| Formula | System | Functional | Remark | Bader atomic charge Q(Ar) [e] | Maximum host-atom displacement [Å] | ΔE_strain of the amorphous host [eV] | Residual network strain energy once the penetrant is removed [eV] |
|---|---|---|---|---|---|---|---|
| non-crystalline Y2O3 | one Ar atom, at the saddle point of the hop through one cell's limiting aperture, centered 1.69 Å from the closest atom of the undeformed glass, nearest contact Ar–O 2.68 Å | r²SCAN+rVV10 | a learned potential made the glass; bonds of the glass change; what the saddle joins is unconfirmed; a lower path may be missing; the top is approximate, as no saddle converged | -0.07 | 1.33 | 2.42 | 0.56 |